First-principles data

crystal & symmetry & theory & upper limit of the electrochemical stability window vs. Li [V] & reductive stability limit versus lithium metal [V] & specific capacity for lithium removal in the first oxidation step [mAh/g] & specific capacity for the first step of reduction by lithium [mAh/g] \\
\hline
wurtzite LiBr & P63mc & r²SCAN & 3.49 & 0.00 & 309 & 0 \\